First-principles data

At the ωB97M-V//ωB97X-D3(BJ) level, gaseous CHCCC (remark: not checked against measurements) shows an adiabatic ionization energy (AIE) of 9.91 eV. At the r²SCAN-D4//ωB97X-D3(BJ) level, gaseous Mo(OMe)3 (name: trimethoxomolybdenum) (remark: not checked against measurements; a ground state's spin is unsure) shows an adiabatic ionization energy (AIE) of 6.47 eV. At the CCSD(T)//ωB97X-D3(BJ) level, gaseous CdO (name: cadmium monoxide) (remark: not checked against measurements; the neutral has a lower form) shows an adiabatic ionization energy (AIE) of 8.48 eV and an EA_adiab of 2.29 eV. At the CCSD(T)//ωB97X-D3(BJ) level, gaseous IrF4 (name: iridium tetrafluoride) (remark: not checked against measurements; a large triples correction; a ground state's spin is unsure) shows an adiabatic ionization energy (AIE) of 12.15 eV.